Simulation summary

1. bare TiN(100) slab, dicarbonyl(cyclopentadienyl)(ethyl)ruthenium adsorbed on a full inhibitor layer of acetic acid (bound by AcOH → C2H3O2* + ½ H2; 5.6 per nm²), less one molecule per cell,, in-plane cell area 1.78 nm²: optB88-vdW//r²SCAN+rVV10 (remark: not checked against measurements) energy of molecular adsorption, with negative values meaning bound -1.36 eV
2. clean amorphous HfO2, HfCl4 adsorbed on a full inhibitor layer of aniline (bound by aniline → C6H6N* + H*; 1.7 per nm²), less one molecule per cell,, in-plane cell area 1.19 nm²: ωB97M-V//r²SCAN+rVV10 (remark: not checked against measurements; one patch of a glass that a learned potential made; the reference layer relaxed to a lower form) energy of molecular adsorption, with negative values meaning bound -3.42 eV
3. non-crystalline SiO2 with 4.1 surface OH groups per square nanometer, MoO2Cl2 adsorbed on a full inhibitor layer of (dimethylamino)dimethyl(octyl)silane (bound by SiMe2(nOct)(NMe2) + H* → SiC10H23* + C2H7N; 2.8 per nm²), in-plane cell area 1.45 nm²: r²SCAN+rVV10 (remark: not checked against measurements; one patch of a glass that a learned potential made; the slab has a lower form) energy of molecular adsorption, with negative values meaning bound -0.67 eV